Computed values

Compound, Space group, System, Theory, Remark, Surface formation energy [J m-2]
intermetallic Ag8In3, C2/m, "(100) surface, 9.0 Å thin film", hybrid DFT (HSE06), doubtful: it includes the strain energy of another functional's geometry, 0.90
CoPtGe4, R-3m, "(11-20) surface, 8.1 Å film", r2SCAN+rVV10, -, 1.28